Computed values

crystal & space group & case & theory & remark & result \\
\hline
wurtzite GaN & P63mc & P on N's site next to P on N's site, charge 0 & r²SCAN & such values missed their lab check & initial-state N 1s binding-energy shift from the perfect crystal (one atom 2.9 Å from the defect's centre) -0.08 eV; initial-state N 1s binding-energy shift from the perfect crystal (mean over 4 atoms 4.3 Å from the defect's centre, the lower in value of 2 sorts there) -0.03 eV; initial-state N 1s binding-energy shift from the perfect crystal (mean over 2 atoms 4.3 Å from the defect's centre, the higher in value of 2 sorts there) 0.02 eV; initial-state N 1s binding-energy shift from the perfect crystal (one atom 4.9 Å from the defect's centre) -0.05 eV \\
β-silicon nitride & P6$_{3}$/m, No. 176 & Au in an interstitial position, net charge -1 e & r²SCAN & such values missed their lab check & initial-state N 1s binding-energy shift from the perfect crystal (mean over 3 atoms 2.6 Å from the defect's centre) -0.38 eV; initial-state N 1s binding-energy shift from the perfect crystal (mean over 6 atoms 2.9 Å from the defect's centre) -0.45 eV; initial-state N 1s binding-energy shift from the perfect crystal (mean over 3 atoms 4.4 Å from the defect's centre) -0.53 eV \\